Formula & Space group & System & Method & Remark & Result \\
\hline
Lu2Co2Al & Immm & - & GGA-PBEsol & - & density of states within about 0.2 eV of the Fermi level 0.748 states/eV per atom; shear modulus (Hill average) 43.21 GPa; Young's modulus (Hill average) 115.1 GPa; Poisson's ratio (Hill average) 0.332; longitudinal speed of sound in a polycrystal 4.187 km/s; transverse speed of sound in a polycrystal 2.099 km/s \\
ScSe & P6_3mc, no. 186 & - & GGA-PBEsol & - & density of states within about 0.2 eV of the Fermi level 1.745 states/eV per atom; mean Fermi velocity 1.409 10⁵ m/s; Drude plasma energy (mean over directions) 2.428 eV; Drude plasma energy (in the basal plane) 2.543 eV; Drude plasma energy (along c) 2.179 eV; resistivity times mean free path, ρλ (mean over directions) 13.24 10⁻¹⁶ Ω m² \\
Hf3TiC4 & Pmmm & - & HSE06 hybrid DFT & - & density of states within about 0.2 eV of the Fermi level 0.091 states/eV per atom \\
MoWC2 & Amm2, no. 38 & - & SCAN & - & density of states within about 0.2 eV of the Fermi level 0.175 states/eV per atom \\
Heusler InNi2Ti & - & - & LAK & - & density of states within about 0.2 eV of the Fermi level 0.847 states/eV per atom; mean Fermi velocity 3.064 10⁵ m/s \\
TiNi2Al3 & P4/mmm & - & GGA-PBEsol & - & density of states within about 0.2 eV of the Fermi level 0.558 states/eV per atom; Drude plasma energy (mean over directions) 4.345 eV; Drude plasma energy (in the basal plane) 4.602 eV; Drude plasma energy (along c) 3.780 eV; resistivity times mean free path, ρλ (mean over directions) 11.88 10⁻¹⁶ Ω m²; resistivity times mean free path, ρλ (in the basal plane) 9.994 10⁻¹⁶ Ω m² \\
Pd5Co & P-62m, no. 189 & under biaxial strain of +2.25% in the (10-10) plane, other dimensions fixed & HSE06 hybrid DFT & doubtful: the cells may be in different spin or electronic states, so their differences needn't come from the stated change & density of states within about 0.2 eV of the Fermi level 0.539 states/eV per atom; spin polarisation near the Fermi level -59.30 %; largest spin moment on one atom 2.698 μB; energy relative to the unstrained cell -53.06 meV/atom; mean in-plane stress, positive in tension 5.846 GPa \\
MoIrRuNb & Pmmm, no. 47 & cell parameters taken from NbRuIrCo & DFT-LDA & - & density of states within about 0.2 eV of the Fermi level 0.920 states/eV per atom; mean Fermi velocity 5.917 10⁵ m/s \\